Simulation summary

FeO₄Y₂ [I4/mmm, tetragonal], P = 6 GPa | GGA-PBEsol | volume: 11.2 Å3/atom
Se₄Te₂Ti₃ [P3m1, trigonal], P = 3 GPa | r2SCAN+D3(BJ) | volume: 22.8 Å3/atom
ScVTa2O8 [P2], -1.5% biaxial strain in the (001) plane | PET-OMat-S (machine-learned potential) | volume: 11.5 Å3/atom
AlPt₃Rh₂ [Cmmm, orthorhombic] | r²SCAN | volume: 14.4 Å3/atom
Ba₂O₂Se₂Zr [I4/mmm, tetragonal] | SevenNet-0 (machine-learned potential) | volume: 23.2 Å3/atom
Rh10TiGe5 [Pm] | r²SCAN | volume: 14.1 Å3/atom
Ge₂MgNi [Cmcm, orthorhombic] | MACE-MPA-0 (machine-learned potential) | volume: 17.1 Å3/atom
AlCoMnPt [F-43m, cubic] | r2SCAN+rVV10 | volume: 13.1 Å3/atom
Ga₂In₆N [Fm-3m, cubic] | MACE-MPA-0 (machine-learned potential) | volume: 22.8 Å3/atom
NaAg2AlCl6 [R3] | GGA-PBEsol | volume: 21.8 Å3/atom
Al₃GaLa₄ [C2/m, monoclinic] | rev-vdW-DF2 | volume: 26.5 Å3/atom
Au₃NaTe₄Zr [P-42m, tetragonal] | GGA-PBEsol | volume: 29.7 Å3/atom